First-principles data

When Ga2AlPAs2 [Imm2] (+2.4% uniaxial strain along [001], other dimensions held) is calculated with DFT-PBE, the average nearest-neighbor distance is 2.442 Å, the shortest P–neighbor distance in the first coordination shell is 2.414 Å and the distance from P to its farthest first-shell neighbor is 2.423 Å. We ran DFT-PBEsol on BaCaVO4 [I4mm] (+3% biaxial strain in the (100) plane, other dimensions held) and found that its average nearest-neighbor distance is 2.103 Å, its shortest Ca–neighbor distance in the first coordination shell is 2.455 Å and its distance from Ca to its farthest first-shell neighbor is 2.970 Å. We ran DFT-PBE on La2AlLuO6 [Pm] (+1.6% biaxial strain in the (001) plane, other dimensions held) and found that its average nearest-neighbor distance is 2.049 Å, its shortest La–neighbor distance in the first coordination shell is 2.345 Å and its distance from La to its farthest first-shell neighbor is 2.609 Å. We ran DFT-PBEsol on ordered W0.5Mo0.5N [P6_3/mmc] (+1.5% uniaxial strain along [0001], other dimensions held) and found that its average nearest-neighbor distance is 2.173 Å, its shortest W–neighbor distance in the first coordination shell is 2.210 Å and its distance from W to its farthest first-shell neighbor is 2.210 Å. We ran DFT-r2SCAN on Sr2HfGeO6 [Fm-3m] (on the lattice of Sr2HfSnO6) and found that its average nearest-neighbor distance is 2.169 Å and its average nearest-neighbor distance at the 6-coordinate Ge site is 1.971 Å. We ran DFT-PBE on a freestanding sheet of germanium monoselenide (on the lattice of GeS) and found that its average nearest-neighbor distance is 2.563 Å, its vertical height h between the lowest and highest atoms is 2.541 Å and its average nearest-neighbor distance at the 3-coordinate Se site is 2.565 Å. When antifluorite lithium sulphide (+2% biaxial strain in the (001) plane, other dimensions held) is calculated with DFT-PBEsol, the average nearest-neighbor distance is 2.481 Å, the shortest S–neighbor distance in the first coordination shell is 2.481 Å and the distance from S to its farthest first-shell neighbor is 2.481 Å. We ran DFT-r2SCAN on SrPbHf2O6 [P4/mmm] (on the lattice of SrPbTi2O6) and found that its average nearest-neighbor distance is 2.121 Å and its average nearest-neighbor distance at the 6-coordinate Hf site is 1.964 Å. When a freestanding sheet of NbSeS is calculated with DFT-PBE, the average nearest-neighbor distance is 2.523 Å, the vertical height h between the lowest and highest atoms is 3.488 Å, the cell parameter a is 5.891 Å and the average nearest-neighbor distance at the 6-coordinate Nb site is 2.549 Å. When Sn8SSe3Te4 [C2/m] (on the lattice of Pb8SSe3Te4) is calculated with DFT-PBEsol, the average nearest-neighbor distance is 3.068 Å and the average nearest-neighbor distance at the 6-coordinate Sn site is 3.125 Å. When cubic aluminium phosphide (+1.6% uniaxial strain along [110], other dimensions held) is calculated with DFT-PBEsol, the average nearest-neighbor distance is 2.375 Å, the shortest Al–neighbor distance in the first coordination shell is 2.375 Å and the distance from Al to its farthest first-shell neighbor is 2.385 Å. We ran DFT-PBEsol on TiWO5 [Pm] (-3.6% uniaxial strain along [001], other dimensions held) and found that its average nearest-neighbor distance is 1.860 Å, its shortest W–neighbor distance in the first coordination shell is 1.779 Å and its distance from W to its farthest first-shell neighbor is 2.076 Å. We ran DFT-r2SCAN on InAlAsSb [Pm] (on the lattice of InGaAsSb) and found that its average nearest-neighbor distance is 2.580 Å and its average nearest-neighbor distance at the 4-coordinate Al site is 2.590 Å. When In2BAs3 [P3m1] (on the lattice of Ga2BAs3) is calculated with DFT-PBEsol, the average nearest-neighbor distance is 2.241 Å and the average nearest-neighbor distance at the 4-coordinate In site is 2.436 Å. When PtPdF8 [C2] (+1% uniaxial strain along [100], other dimensions held) is calculated with DFT-PBE, the average nearest-neighbor distance is 1.930 Å, the shortest Pt–neighbor distance in the first coordination shell is 1.891 Å and the distance from Pt to its farthest first-shell neighbor is 2.045 Å. We ran DFT-PBE on ordered Si0.5Ge2.5N4 [Pm] (+3% biaxial strain in the (001) plane, other dimensions held) and found that its average nearest-neighbor distance is 1.859 Å, its shortest Ge–neighbor distance in the first coordination shell is 1.871 Å and its distance from Ge to its farthest first-shell neighbor is 1.929 Å. We ran DFT-PBE on a freestanding sheet of stannous oxide (+4.8% uniaxial strain along a shortest lattice vector) and found that its average nearest-neighbor distance is 2.223 Å, its vertical height h between the lowest and highest atoms is 2.346 Å, its shortest O–neighbor distance in the first coordination shell is 2.223 Å, its distance from O to its farthest first-shell neighbor is 2.280 Å and its in-plane strain perpendicular to the loading direction is -4.731 %. We ran DFT (LDA) on LaYSc2O6 [Cm] (+2% biaxial strain in the (001) plane, other dimensions held) and found that its average nearest-neighbor distance is 2.092 Å, its shortest Sc–neighbor distance in the first coordination shell is 1.970 Å and its distance from Sc to its farthest first-shell neighbor is 2.223 Å. We ran DFT-PBE on Zr3NbTi4Si8 [Pmm2] (+2.4% biaxial strain in the (010) plane, other dimensions held) and found that its average nearest-neighbor distance is 2.677 Å, its shortest Ti–neighbor distance in the first coordination shell is 2.626 Å and its distance from Ti to its farthest first-shell neighbor is 3.069 Å. When WMo3Te8 [Imm2] (+3% biaxial strain in the (010) plane, other dimensions held) is calculated with rev-vdW-DF2, the average nearest-neighbor distance is 2.755 Å, the shortest Mo–neighbor distance in the first coordination shell is 2.754 Å and the distance from Mo to its farthest first-shell neighbor is 2.758 Å. We ran PBE+D3(BJ) on CaSnF4 [P4/nmm] (on the lattice of CaGeF4) and found that its average nearest-neighbor distance is 2.214 Å and its average nearest-neighbor distance at the 5-coordinate Sn site is 2.186 Å. When Zn2CdPb [F-43m] is calculated with DFT-r2SCAN (remark: doubtful), the average nearest-neighbor distance is 3.042 Å. When In2GaSe3 [Immm] (on the lattice of In2GaTe3) is calculated with DFT-r2SCAN, the average nearest-neighbor distance is 2.942 Å and the average nearest-neighbor distance at the 6-coordinate Se site is 3.068 Å. We ran DFT-PBE on CuAu-ordered Ga2AsSb [P-4m2] and found that its average nearest-neighbor distance is 2.565 Å, its cell parameter a is 4.239 Å, its c-axis length is 5.978 Å and its average nearest-neighbor distance at the 4-coordinate Ga site is 2.595 Å.